DFT results

Formula	Case	Functional	Remark	Energy of the pre-reaction complex relative to the gas-phase molecule and the bare glass [eV]
amorphous SiCN:H with a hydrogen content of 39 at.% (simulation cell Si₃₆N₂₂C₂₈H₅₄)	reaction Si-C + NH3 → Si-NH2 + H-C of one molecule with one Si-C bond, at one 1.92 Å bond picked for a low transition state, with the attacked Si bonded to 2 N and 2 C, and the leaving C to 1 H and 3 Si at angles of 93°, 102° and 146° to the bond	r²SCAN on r²SCAN+rVV10 geometries	not checked against measurements; the glass is a bond-switching model	-0.26
OSG network (SiCOH) of composition Si₂₇C₁₈O₄₅H₅₄ with 1.5 silicon atoms per CH3 group	reaction Si-O + H2S → Si-SH + H-O of one molecule with one Si-O bond, at one 1.63 Å bond picked for a low transition state, with the attacked Si bonded to 4 O, and the leaving O to 2 Si at an angle of 126° to the bond	r²SCAN on r²SCAN+rVV10 geometries	not checked against measurements; the glass is a bond-switching model	-0.08
vitreous SiO₂	reaction Si-O + HCl → Si-Cl + H-O of one molecule with one Si-O bond, at one 1.63 Å bond picked for a low product, with the attacked Si bonded to 4 O, and the leaving O to 2 Si at an angle of 143° to the bond	r²SCAN on r²SCAN+rVV10 geometries	not checked against measurements; a learned potential made the glass	-0.22